[r2SCAN] lithium cadmium aluminum phosphide LiCdAlP2 (P-4m2): density = 3.60 g/cm³, cohesive energy = 3.14 eV/atom
[r2SCAN+D4] monoclinic As2Te3: shear modulus = 17 GPa, Young's modulus = 41 GPa
[r2SCAN] lithium manganese palladium sulfide LiMnPd14S16 (Cm): net moment = 0.0 μB per atom
[r2SCAN] nickel aluminum silicide Ni5AlSi (P4/mmm), (001) surface: surface energy = 2.3 J/m²
[r2SCAN+U] Co2O6Te (P42/mnm): shear modulus = 123 GPa, Young's modulus = 316 GPa
[r2SCAN] Rb(As4O6)(BF4) (F-43m): calculated least direct gap = 4.48 eV
[r2SCAN] sodium lead gadolinium telluride NaPb14GdTe24 (P1), (-111) surface (remark: perhaps lowered by a distortion): surface energy = 0.2 J/m²
[r2SCAN+rVV10] Ru2ZnSn (Fm-3m) (remark: the magnetic order is undecided): largest atomic moment = 0.21 μB, magnetisation = 0.08 T, size of the spin polarisation at Fermi level = 37 %, lead of parallel spins over the best other order = 2 meV per magnetic atom
[r2SCAN+rVV10] vanadium oxide V3O5 (Cmcm), (023) surface: work function = 4.3 eV
[r2SCAN] mercury tantalum oxide Hg2Ta2O7 (C2/c): shear modulus = 79 GPa, Young's modulus = 205 GPa
[r2SCAN, harmonic] thallium yttrium oxide TlYO2 (R-3m): lowest optical phonon at Γ (negative if imaginary) by r2SCAN = 26 cm⁻¹, highest phonon at Γ without the LO shift by r2SCAN = 470 cm⁻¹, lowest phonon among the waves that double the cell (negative if imaginary) by r2SCAN = -42 cm⁻¹, most imaginary phonon (negative, or 0 if there is none) by r2SCAN = -42 cm⁻¹, top of the phonon spectrum by r2SCAN = 506 cm⁻¹
[r2SCAN] Cs-Pt compound Cs2Pt3 (R-3m) (remark: the magnetic order is undecided): net moment = 0.0 μB per atom
[r2SCAN] Cu3Ag (P4/nmm): elongation of the equilibrium shape = 1, flatness of the equilibrium shape = 1.34, share of the equilibrium shape on its main form of face = 29 %, mean surface energy of the equilibrium shape = 1.28 J/m², formation energy of a 5 nm particle = 0.191 eV per atom, sphericity of the equilibrium shape = 0.93
[RPBE] Ni-Pt-Sn compound NiPt3Sn4 (P-3m1), (10-10) surface, slab: large: adsorption energy of H by RPBE = -0.22 eV, adsorption energy of S by RPBE = -0.26 eV, adsorption energy of H less that of S by RPBE = 0.04 eV
[r2SCAN] Y-Ni compound Y5Ni2 (C2/c), (11-1) surface, no spin: work function = 3.0 eV
[revTPSS] scandium niobium aluminum carbide Sc2NbAlC2 (P63/mmc), He interstitial defect (remark: in a cell of 36 atoms): binding energy of one added He atom = -1.03 eV, volume that one added He atom takes up = 2.8 Å³